Simulation summary

1. splitting of surface-bound NO into adsorbed nitrogen and oxygen atoms on Co/Si-terminated CoSi₂(110): harmonic transition-state theory on optB88-vdW//rev-vdW-DF2 (remark: the same calculation in rev-vdW-DF2 missed its lab check on barriers) base-10 logarithm of the forward reaction rate constant in s⁻¹ at 200 °C 11.6, base-10 logarithm of the forward reaction rate constant in s⁻¹ at 300 °C 11.7, base-10 logarithm of the forward reaction rate constant in s⁻¹ at 400 °C 11.7, log10 of the reverse rate constant in s⁻¹ at 300 °C, per site at unit coverages -14.1
2. the reaction SiCl3N(CH3)2* → SiCl2N(CH3)2* + Cl* on Ru/Si-terminated CsCl-type RuSi(110): harmonic transition-state theory on optB88-vdW//rev-vdW-DF2 (remark: the same calculation in rev-vdW-DF2 missed its lab check on barriers) base-10 logarithm of the forward reaction rate constant in s⁻¹ at 200 °C 2.7, base-10 logarithm of the forward reaction rate constant in s⁻¹ at 300 °C 4.3, base-10 logarithm of the forward reaction rate constant in s⁻¹ at 400 °C 5.5, log10 of the reverse rate constant in s⁻¹ at 300 °C, per site at unit coverages -1.4, log10 of the reactive uptake coefficient per gas-surface collision at T = 300 °C -6.3
3. dissociation of Al(CH₃CH(CH₂)CH₃)Cl* into Al(CH₃CH(CH₂)CH₃)* and Cl* on Al/Ni-terminated NiAl(110): harmonic transition-state theory on RPBE//rev-vdW-DF2 (remark: no saddle was found on the path) base-10 logarithm of the forward reaction rate constant in s⁻¹ at 200 °C 8.1, base-10 logarithm of the forward reaction rate constant in s⁻¹ at 300 °C 9.1, base-10 logarithm of the forward reaction rate constant in s⁻¹ at 400 °C 9.8, log10 of the reverse rate constant in s⁻¹ at 300 °C, per site at unit coverages 13.0
4. surface reaction C5H5* → cyclo[CCHCHCHCH]* + H* on Mo₃Si(110) (Si termination): harmonic transition-state theory on rev-vdW-DF2 (remark: this method missed its lab check on barriers) base-10 logarithm of the forward reaction rate constant in s⁻¹ at 200 °C 4.1, base-10 logarithm of the forward reaction rate constant in s⁻¹ at 300 °C 5.6, base-10 logarithm of the forward reaction rate constant in s⁻¹ at 400 °C 6.7, log10 of the reverse rate constant in s⁻¹ at 300 °C, per site at unit coverages 5.4
5. the reaction CH3CH* → CH2CH* + H* on Si-terminated tetragonal WSi2(112): harmonic transition-state theory on rev-vdW-DF2 (remark: this method missed its lab check on barriers; the surface itself rearranges) base-10 logarithm of the forward reaction rate constant in s⁻¹ at 200 °C 2.3, base-10 logarithm of the forward reaction rate constant in s⁻¹ at 300 °C 4.2, base-10 logarithm of the forward reaction rate constant in s⁻¹ at 400 °C 5.5
6. cleavage of surface-bound SiI into iodine and silicon adatoms on the Si-terminated (111) face of TiSi₂ in the C54 structure: harmonic transition-state theory on r²SCAN+rVV10//rev-vdW-DF2 (remark: the same calculation in rev-vdW-DF2 missed its lab check on barriers; the saddle is mainly another motion than the bond's breaking) base-10 logarithm of the forward reaction rate constant in s⁻¹ at 200 °C 8.5, base-10 logarithm of the forward reaction rate constant in s⁻¹ at 300 °C 9.1, base-10 logarithm of the forward reaction rate constant in s⁻¹ at 400 °C 9.6
7. the reaction SiH4* + F* → SiH3* + HF* on Si-terminated NbSi2(10-12): harmonic transition-state theory on RPBE//rev-vdW-DF2 log10(kf/s⁻¹) at 200 °C, per site at unit coverages -1.4, log10(kf/s⁻¹) at 300 °C, per site at unit coverages 1.2, log10(kf/s⁻¹) at 400 °C, per site at unit coverages 3.1, log10 of the reverse rate constant in s⁻¹ at 300 °C, per site at unit coverages 6.0
8. the reaction TiI4* → TiI3* + I* on Al-terminated γ-TiAl(110): harmonic transition-state theory on RPBE//rev-vdW-DF2 (remark: may include the slab's own magnetism; an adsorbed state has a lower form, perhaps behind a barrier; DFT didn't follow the whole path) base-10 logarithm of the forward reaction rate constant in s⁻¹ at 200 °C 9.6, base-10 logarithm of the forward reaction rate constant in s⁻¹ at 300 °C 10.0, base-10 logarithm of the forward reaction rate constant in s⁻¹ at 400 °C 10.3
9. reaction CH₂CHCHCO* + O* → CHCHCHCO* + OH* on the Rh(111) surface: harmonic transition-state theory on optB88-vdW//rev-vdW-DF2 (remark: the same calculation in rev-vdW-DF2 missed its lab check on barriers) log10(kf/s⁻¹) at 200 °C, per site at unit coverages -3.2, log10(kf/s⁻¹) at 300 °C, per site at unit coverages -0.3, log10(kf/s⁻¹) at 400 °C, per site at unit coverages 1.7, log10 of the reverse rate constant in s⁻¹ at 300 °C, per site at unit coverages 2.6
10. PtO₂* → PtO* + O* on Pt(111): harmonic transition-state theory on RPBE//rev-vdW-DF2 base-10 logarithm of the forward reaction rate constant in s⁻¹ at 200 °C 0.8, base-10 logarithm of the forward reaction rate constant in s⁻¹ at 300 °C 3.0, base-10 logarithm of the forward reaction rate constant in s⁻¹ at 400 °C 4.5, log10 of the reverse rate constant in s⁻¹ at 300 °C, per site at unit coverages 2.2, log10 of the reactive uptake coefficient per gas-surface collision at T = 300 °C -0.1
11. reaction RuCl₂(CO)₃* + B* → RuCl(CO)₃* + BCl* on the Ru(0001) surface: harmonic transition-state theory on optB88-vdW//rev-vdW-DF2 (remark: the same calculation in rev-vdW-DF2 missed its lab check on barriers) log10(kf/s⁻¹) at 200 °C, per site at unit coverages 4.1, log10(kf/s⁻¹) at 300 °C, per site at unit coverages 5.4, log10(kf/s⁻¹) at 400 °C, per site at unit coverages 6.4, log10 of the reverse rate constant in s⁻¹ at 300 °C, per site at unit coverages 1.6
12. BC_ad → B_ad + Cad on Al₃Ta(110) (Al termination): harmonic transition-state theory on r²SCAN+rVV10//rev-vdW-DF2 (remark: the same calculation in rev-vdW-DF2 missed its lab check on barriers) base-10 logarithm of the forward reaction rate constant in s⁻¹ at 200 °C -11.4, base-10 logarithm of the forward reaction rate constant in s⁻¹ at 300 °C -7.2, base-10 logarithm of the forward reaction rate constant in s⁻¹ at 400 °C -4.2, log10 of the reverse rate constant in s⁻¹ at 300 °C, per site at unit coverages 8.1